{"compound": "amorphous Hf0.5Zr0.5O2 on amorphous SiO2", "system": "Si atom (bonded to 3 O at 1.53 to 1.55 Å; 2.0 Å from the defect's centre; 3.5 Å into the amorphous SiO2 from the interface) at an O vacancy (charge +2; 3.1 Å into the amorphous SiO2 from the interface) in a stack", "method": "HSE06 ΔSCF", "remark": "atoms' shifts narrowly missed their lab check; one small model of the interface; includes a wider rearrangement of the stack; the frozen core made Si's shifts 12% too large in test molecules", "ΔEB(Si 2p) relative to the same atom in the defect-free system [eV]": 2.06}
{"compound": "SiO₂ on (111) silicon", "system": "Si atom (bonded to 1 F at 1.61 Å, 2 O at 1.63 Å and 1 Si at 2.32 Å; bonded to the added F; 1.3 Å into the amorphous SiO2 from the interface) at a Si dangling bond (backed by two O and one Si) with added F (charge 0; 1.6 Å into the amorphous SiO2 from the interface) in a stack", "method": "HSE06 ΔSCF", "remark": "atoms' shifts narrowly missed their lab check; one small model of the interface; the frozen core made Si's shifts 12% too large in test molecules; includes this model's interface dipole", "Si 2p binding energy minus its mean over interior atoms of the silicon without the defect [eV]": 3.09}
{"compound": "Si₃N₄ with an overlayer of SiO₂", "system": "Si atom (bonded to 4 N at 1.67 to 1.90 Å; 3.3 Å from the defect's centre; 2.4 Å into the amorphous Si3N4 from the interface) at a Si dangling bond (backed by three N) with Al in place of the Si (charge +2; 1.4 Å into the amorphous Si3N4 from the interface) in a stack", "method": "r2SCAN ΔSCF on HSE06 geometries", "remark": "atoms' shifts narrowly missed their lab check; one small model of the interface; atoms move off their sites; a final state kept from drawing electrons into an empty level; the frozen core made Si's shifts 12% too large in test molecules", "Si 2p binding energy shift relative to the average inside the defect-free amorphous Si₃N₄ [eV]": 2.32}
{"compound": "amorphous SiO2 between Pt(111) electrodes", "system": "Si atom (bonded to 4 O at 1.59 to 1.66 Å; 5.0 Å into the amorphous SiO2 from the electrode's outer plane) in a stack", "method": "LAK ΔSCF on r2SCAN geometries", "remark": "atoms' shifts narrowly missed their lab check; one small model of the interface; the stack has a lower, rebuilt form; the shift's zero is unsure by a few tenths of an eV; the frozen core made Si's shifts 12% too large in test molecules", "Si 2p core-level shift with respect to the mean binding energy in a-SiO₂ 3–5.5 Å from the metal [eV]": 0.18}
{"compound": "Al₀.₂₅Ga₀.₇₅N with Si₃N₄ films on its polar faces", "system": "Si atom (bonded to 3 N at 1.64 to 1.69 Å; 2.1 Å from the defect's centre; 1.8 Å into the amorphous Si3N4 from the interface at the metal face (0001) of Al0.25Ga0.75N) at an N vacancy (charge +3; 1.2 Å into the amorphous Si3N4 from the interface at the metal face (0001) of Al0.25Ga0.75N) in a stack", "method": "r2SCAN ΔSCF on HSE06 geometries", "remark": "atoms' shifts narrowly missed their lab check; one small model of the interface; a final state kept from drawing electrons into an empty level; the frozen core made Si's shifts 12% too large in test molecules", "ΔEB(Si 2p) relative to the same atom in the defect-free system [eV]": 1.88}
{"compound": "Si₄O₅N₂ on (001) silicon", "system": "Si atom (bonded to 1 H at 1.50 Å, 1 O at 1.64 Å and 2 Si at 2.36 to 2.39 Å; 3.1 Å from the defect's centre; 1.0 Å into the Si from the interface) at a regular Si-Si bond with added 2 H (charge 0; 1.0 Å into the Si from the interface) in a stack", "method": "r2SCAN ΔSCF on HSE06 geometries", "remark": "atoms' shifts narrowly missed their lab check; one small model of the interface; a bond of the stack has broken; the frozen core made Si's shifts 12% too large in test molecules", "Si 2p binding energy minus its mean over interior atoms of the silicon without the defect [eV]": 1.17}
{"compound": "fully strained Si₀.₅Ge₀.₅ epilayer on (001)-oriented silicon", "system": "Si atom (bonded to 1 Si at 2.36 Å and 2 Ge at 2.39 to 2.56 Å; 2.0 Å from the defect's centre; 3.5 Å into the Si0.5Ge0.5 from the interface) at a Ge vacancy (charge 0; 2.1 Å into the Si0.5Ge0.5 from the interface) in a stack", "method": "PBEsol ΔSCF on HSE06 geometries", "remark": "atoms' shifts narrowly missed their lab check; one small model of the interface; the frozen core made Si's shifts 12% too large in test molecules", "ΔEB(Si 2p) relative to the same atom in the defect-free system [eV]": -0.03, "Si 2p binding-energy shift excluding final-state screening, vs. the same atom with no defect [eV]": 0.34, "core-hole screening contribution to the Si 2p shift with respect to the same atom in the absence of the defect [eV]": -0.37}
{"compound": "4H-silicon carbide", "space_group": "P6₃mc", "system": "Si-Sc pair (Si_C–Sc_Si), 4H polytype, charge +3, on the Si site with 4 C at 1.88 to 1.89 Å and the C site with 4 Si at 1.89 Å, atom: Si with 4 C at 1.82 to 1.91 Å, 1 Sc at 2.30 Å and 3 Si at 2.40 to 2.44 Å, part of the defect", "method": "PBEsol ΔSCF on r2SCAN geometries", "remark": "such values missed their lab check; the frozen core may make Si's shifts 10 to 20% too large", "ΔEB(Si 2p) relative to the perfect-crystal Si site average [eV]": 1.78}
{"compound": "alpha-alumina", "system": "Si-La pair (Si_Al–La_Al), charge +1, atom: Si with 6 O at 1.81 to 1.84 Å, part of the defect", "method": "r2SCAN ΔSCF", "remark": "such values missed their lab check; the frozen core may make Si's shifts 10 to 20% too large", "Si 2p core-level binding energy shift relative to substitutional Si on the Al site in charge state +1 [eV]": -0.27, "Si 2p BE shift due to initial-state effects, relative to the Si-on-Al defect at q = +1 [eV]": -0.24, "Si 2p XPS shift due to final-state effects (referenced to silicon substituting for aluminum in the +1 charge state) [eV]": -0.03}